First-principles data

1T-TiSe2, substitutional Ca impurity at the Ti site, 1 out of 9; HSE06 (remark: doubtful: it includes the strain energy of another functional's geometry); energy of substitution 1.81 eV
BeCN2(100) in I-4m2, slab thickness = 8.9 Å; r2SCAN; calculated min. direct gap 4.705 eV